Simulation summary

At the r²SCAN+rVV10 level, LiBeBr3 (P21/m) shows a computed least direct gap of 5.34 eV.
According to HSE, Pb₄Hf₂Sb₂O₁₃ (Imm2, No. 44) has a computed least direct gap of 3.32 eV, a computed band gap with spin-orbit coupling of 2.32 eV and a computed least direct gap with spin-orbit coupling of 3.19 eV.
At the HSE level, RbGaCl₄ (Pnma, No. 62) shows a computed least direct gap of 6.06 eV and a computed band gap with spin-orbit coupling of 6.05 eV.
According to r²SCAN+U+rVV10, InTiSn₂Cl₈ (P1̄, No. 2) has a computed least direct gap of 1.76 eV and a computed band gap with spin-orbit coupling of 1.70 eV.
At the HSE level, Li₃La₂NpS₆ (C2/m, No. 12) shows a computed least direct gap of 2.02 eV.
According to HSE, MnNb2S6 (C2/m) has a computed least direct gap of 0.45 eV.
At the HSE level, CaAgBiS3 (P21/m) shows a computed least direct gap of 2.04 eV, a computed band gap with spin-orbit coupling of 1.24 eV and a computed least direct gap with spin-orbit coupling of 1.29 eV.
At the HSE level, Cu₂Zn(SO₃)₂·2H₂O (P2₁/c, No. 14) shows a computed least direct gap of 5.67 eV and a computed band gap with spin-orbit coupling of 5.49 eV.